First-principles data

Within HSE06-D3//r2SCAN+rVV10, octafluorocyclobutane adsorbed on Si(111), with one Cl on each top Si atom (not dissociated, surface concentration 0.87E14 cm-2) (remark: not checked against measurements) is found to have an E_ads (negative for stable adsorption) of -0.21 eV. Within r2SCAN+rVV10//rev-vdW-DF2, Al(CH₃)₂Cl/Al-terminated Al₃Ti(110) with an Ti precoverage of 17.9 nm⁻² (A = 1.4 nm²) (remark: the same calculation in rev-vdW-DF2 missed its lab check on clean surfaces; the program warned about an electronic state; an adsorbate has partly split; an adsorbed state may be short-lived; it may split as it lands) is found to have an adsorption energy (negative values indicate binding) of -4.17 eV. CH3 adsorbed on Mo(110) precovered with 8.0 O per nm² (1.12 nm² cell) was studied in optB88-vdW//rev-vdW-DF2 (remark: the same calculation in rev-vdW-DF2 missed its lab check on clean surfaces), where its adsorption energy (negative values indicate binding) equals -2.19 eV and its coverage-induced change in adsorption energy from the clean surface (positive if weaker) equals 0.38 eV. Within optB88-vdW//rev-vdW-DF2, CH₃CH₂OH adsorbed on the Ru(0001) surface precovered with 9.8 × 10^14 CO/cm² (A = 1.02 nm²) (remark: the same calculation in rev-vdW-DF2 missed its lab check on clean surfaces) is found to have an adsorption energy (negative values indicate binding) of -1.18 eV and a coverage-induced change in adsorption energy from the clean surface (positive if weaker) of -0.30 eV. PH3 adsorbed on hydroxylated tetragonal SrTiO3(001), SrO-ended, with 3.3 OH that bridge two Sr and 3.3 lattice OH per nm² (coverage 0.83 per nm², intact) was studied in r2SCAN+rVV10 (remark: not checked against measurements; the real surface's reconstruction is left out; the surface is metastable, as it has a lower form), where its E_ads (negative for stable adsorption) equals -0.42 eV. Within r2SCAN+rVV10, GaMe3 adsorbed on bare GaP(110) (coverage 0.80 per nm², intact) (remark: this method missed its lab check; at best metastable, as a reacted form is lower in r2SCAN+rVV10) is found to have an E_ads (negative for stable adsorption) of -1.12 eV. Within ωB97M-V//r2SCAN+rVV10, Hf(NMe2)4 adsorbed on GaN(0001), with H on three in four of the top Ga atoms (not dissociated, surface concentration 0.95E14 cm-2) (remark: not checked against measurements; the slab has an unscreened polarization field; a bond of the surface opens) is found to have an E_ads (negative for stable adsorption) of -3.08 eV. AlCl3 adsorbed on Al/Ni-terminated NiAl(110) precovered with 3.0 Me-amd per nm² (1.64 nm² cell, Me-amd: N,N'-dimethylacetamidinate) was studied in RPBE//rev-vdW-DF2 (remark: the same calculation in rev-vdW-DF2 missed its lab check on clean surfaces), where its adsorption energy (negative values indicate binding) equals 1.99 eV. SiHCl3 adsorbed on Ni/Si-terminated NiSi(111) precovered with 2.6 PF3 per nm² (1.16 nm² cell) was studied in optB88-vdW//rev-vdW-DF2 (remark: the same calculation in rev-vdW-DF2 missed its lab check on clean surfaces), where its adsorption energy (negative values indicate binding) equals -0.51 eV and its coverage-induced change in adsorption energy from the clean surface (positive if weaker) equals -0.01 eV. SiH₂I₂ adsorbed on the Si-precovered (13.7 nm⁻²), Co/Si-terminated (100) surface of CoSi (A = 1.17 nm²) was studied in RPBE//rev-vdW-DF2 (remark: the same calculation in rev-vdW-DF2 missed its lab check on clean surfaces), where its adsorption energy (negative values indicate binding) equals 0.29 eV. the Mo(C₆H₆)₂ adsorbate on a Mo/Si-terminated (110) slab of tetragonal MoSi₂ was studied in RPBE//rev-vdW-DF2 (remark: the same calculation in rev-vdW-DF2 missed its lab check), where its adsorption energy (negative values indicate binding) equals 0.30 eV and its energy of formation from Mo(s), CH₄(g) and H₂(g) equals 16.13 eV. Within r2SCAN+rVV10//rev-vdW-DF2, I adatom on Ni-terminated δ-Ni₂Si(100) (b < a < c setting) with 5.7 CO nm⁻² preadsorbed (A = 1.05 nm²) (remark: the same calculation in rev-vdW-DF2 missed its lab check on clean surfaces; the layer rearranges into a higher form than its reference, and a lower one may exist) is found to have an adsorption energy (negative values indicate binding) of -2.62 eV and a coverage-induced change in adsorption energy from the clean surface (positive if weaker) of 0.62 eV. CH2CHNCCH2 adsorbed on Co/Si-terminated CoSi2(110) was studied in r2SCAN+rVV10//rev-vdW-DF2 (remark: the same calculation in rev-vdW-DF2 missed its lab check; the surface itself rearranges), where its adsorption energy (negative values indicate binding) equals -3.44 eV and its ΔE_form with CH₄, NH₃ and H₂ gases as the energy reference equals 4.44 eV. atomic I adsorbed on Al-terminated Al3Ta(110) precovered with 8.6 C per nm² (1.4 nm² cell) was studied in optB88-vdW//rev-vdW-DF2 (remark: the same calculation in rev-vdW-DF2 missed its lab check on clean surfaces; the surface itself rearranges; the layer rearranges into a lower form than its reference; the layer has a lower arrangement that the search missed; may include a further rebuilding of the surface), where its adsorption energy (negative values indicate binding) equals -3.79 eV. Rh(EtCp)(cod) adsorbed on Rh(211) precovered with 7.3 CO per nm² (1.78 nm² cell, cod: 1,5-cyclooctadiene) was studied in r2SCAN+rVV10//rev-vdW-DF2 (remark: the same calculation in rev-vdW-DF2 missed its lab check on clean surfaces; the slab's lower magnetic state isn't used), where its adsorption energy (negative values indicate binding) equals -2.74 eV. Si2H6 adsorbed on a free monolayer of h-BN (coverage 0.74 per nm², intact) was studied in HSE06-D3//r2SCAN+rVV10 (remark: not checked against measurements), where its E_ads (negative for stable adsorption) equals -0.35 eV.